Simulation summary

Within PBEsol, orthorhombic Bi2F2OS (Pmc2_1) is found to have a calculated VBM–CBM gap of 2.37 eV.

a (10-10)-oriented trigonal LaN2V surface (P3_121) (16.0 Å thick film) was studied in HSE12s, where its DOS within ~0.2 eV of EF equals 0.223 states/eV per atom, its spin polarisation near the Fermi level equals 3.55 % and its maximum spin magnetic moment on a single atom equals 1.322 μB.

Within HISS, a (1 1 0)-oriented elpasolite CrF6NaRb2 surface (11.9 Å thick film) is found to have an ionization potential of 8.03 eV.

P substituting for Te (next to 2 Mg and 2 Zn) in MgCdZnTe3 (Imm2) (1 in 15) was studied in HSE06, where its calculated widest band gap in the vicinity of the Fermi level equals 2.141 eV and its calculated E_gap (HOMO-LUMO) equals 0.000 eV.

FeBiO4 (Cmmm) was studied in PBEsol, where its DOS within ~0.4 eV of EF equals 0.452 states/eV per atom, its spin polarisation near the Fermi level equals -42.37 % and its maximum spin magnetic moment on a single atom equals 2.201 μB.

Within HSE12s, neutral antisite Pd on the Fe sublattice (next to 3 Fe, 8 Ni and 1 Pd) in triclinic Fe4Ni7Pd (P-1) (24-atom supercell) is found to have a DOS within ~0.4 eV of EF of 0.243 states/eV per atom, a spin polarisation near the Fermi level of -17.64 %, a cell spin magnetic moment of 36.46 μB and a maximum spin magnetic moment on a single atom of 3.446 μB.

A neutral Zr vacancy in Zr2Cr3Si (P63/mmc) (36-atom cell, from the pure elements) was studied in HSE06 (remark: doubtful: it includes the strain energy of another functional's geometry), where its defect formation energy equals 3.68 eV.

A neutral Au-site vacancy in cubic AuZn (P2_13) (32-atom supercell) was studied in r2SCAN, where its DOS within ~0.4 eV of EF equals 0.269 states/eV per atom.

Ta incorporated on the Zn sublattice in hexagonal SZn (1 out of 18) was studied in PBEsol (remark: doubtful: the moment doesn't fit the electron count, so bands are partly filled on this k-mesh), where its cell spin magnetic moment equals 2.75 μB and its maximum spin magnetic moment on a single atom equals 1.200 μB.

Within PBEsol, Ni substituting for Mn in Cu2InMnSe4 (I-42m) (1 in 4) is found to have a substitution energy of 0.64 eV.

Within MGGAC, a (11-20)-oriented rhombohedral CInZr6 surface (R-3) (12.8 Å thick film) is found to have a work function of 3.57 eV.

Within rVV10, a two-dimensional structure of monoclinic Co2NbTe3 (P2_1/m) (2 monolayers) is found to have a DOS within ~0.2 eV of EF of 0.633 states/eV per atom and a maximum spin magnetic moment on a single atom of 1.292 μB.

Within optPBE-vdW, orthorhombic O2SrZn (Pna2_1) (remark: doubtful) is found to have a reciprocal of the direction-averaged inverse hole effective mass of 4.940 m_0.

Within HSE06, Ag4Cu4PO5 (C2) (close pair) (remark: doubtful: the cells may be in different spin or electronic states, so their differences needn't come from the stated change) is found to have a DOS within ~0.4 eV of EF of 0.025 states/eV per atom and a cell spin magnetic moment of 4 μB.

Within r2SCAN+SOC, a neutral Ga-site vacancy in tetragonal GaTi2 (I4/mmm) (27-atom supercell) is found to have a DOS within ~0.4 eV of EF of 0.642 states/eV per atom.

Sn incorporated on the Ti sublattice (site 3 of 3) in rhombohedral Se3Ti2 (R-3) (25% Sn doping) was studied in SCAN (remark: doubtful: the average over energy may be far from the value at the Fermi level itself, and can even change the other way), where its DOS within ~0.4 eV of EF equals 0.581 states/eV per atom.

Within BEEF-vdW, neutral antisite Co on the Ni sublattice (site 4 of 7) in orthorhombic CoNi10Pd (Imm2) (36 atoms per supercell, pure elements as reference) (remark: doubtful: it includes the strain energy of another functional's geometry) is found to have a defect formation energy of -0.10 eV.

A neutral S-site vacancy (site 1 of 7) in trigonal NbS7TeW3 (P3m1) (36-atom supercell) was studied in rVV10, where its DOS within ~0.4 eV of EF equals 0.271 states/eV per atom.

Within r2SCANh, neutral antisite Ta on the Al sublattice in cubic AlBa2O6Ta (Fm-3m) (40-atom supercell) (remark: doubtful) is found to have a cell spin magnetic moment of 0.500 μB and a maximum spin magnetic moment on a single atom of 0.210 μB.

a (1 0 0)-oriented tetragonal ordered Cd0.2Zn0.8Te surface (I-4) (4.9 Å thick film) was studied in PBEsol, where its electron affinity χ equals 3.48 eV.

Te incorporated on the S sublattice in trigonal Pt2SSe5Sn (P3m1) (1 out of 4) was studied in HSE06+D3(BJ), where its substitution energy equals 0.00 eV.

Within HSE03, Ga substituting for Si (5-fold site) in Sr2Pd4ZnSi3 (P-4m2) (16.7% Ga) is found to have a DOS within ~0.4 eV of EF of 0.413 states/eV per atom.

A neutral Ge vacancy (site 3 of 7) in SnGe11 (Pmm2) (24-atom cell, Ge-rich) was studied in r2SCAN (remark: doubtful), where its defect formation energy equals 2.08 eV.

orthorhombic Al6Fe (Cmcm) was studied in r2SCAN+rVV10, where its DOS within ~0.4 eV of EF equals 0.296 states/eV per atom.